First-principles data

The band of the O-H stretch of hydrogen-bonded OH bonded to Si (the higher in wavenumber of 2 such; one mode per cell) at the reacting site before the step O-Mo(NMe2)3* → O-MoH(NMe2)2* + MeN=CH2 (earlier: Mo(NMe2)4 binds at O-H and loses NMe2 as HNMe2) on Q³ α-cristobalite SiO2(101) surface (4.9 SiOH nm⁻²) (cell area 1.6 nm²) was studied in rev-vdW-DF2, where its mean bond distance of the stretching bonds equals 0.990 Å.

The band of the Si-N stretch of NH2 bonded to Si (mixed with the motion of the slab's own bonds; rock of NH2 bonded to Si; 7 modes per cell) at the reacting site after the step N-MoF5* + N2H4 → N-MoF4(NHNH2)* + HF (earlier: MoF6 binds at N-H and loses F as HF; one surface proton had also moved) on β-Si3N4(0001) with 6.0 NH2 and 6.0 NH per nm² (1.5 nm² cell) was studied in r2SCAN+rVV10 (remark: the product may have lower forms), where its mean bond distance of the stretching bonds equals 1.712 Å, its Cartesian IFC between the bonded atoms in the bond direction equals 22.1 eV/Å² and its share of the assigned vibration in the band equals 66 %.